First-principles data

At the r²SCAN+rVV10 level, the cubic BaZrO3(100)/tetragonal Mo2N(001) interface (remark: carriers leaked into the film; it rests on a soft mode; an idealized interface; this method failed its lab check) shows an inverse interfacial capacitance density including ionic relaxation of 0.6 m²/F and a relaxed-ion equivalent oxide thickness change ΔEOT of 0.2 angstrom. According to r²SCAN+rVV10, the orthorhombic perovskite YScO3(100)/WS2 monolayer interface (remark: an idealized interface; this method failed its lab check) has an inverse interfacial capacitance density including ionic relaxation of 4.6 m²/F and a relaxed-ion equivalent oxide thickness change ΔEOT of 1.6 angstrom.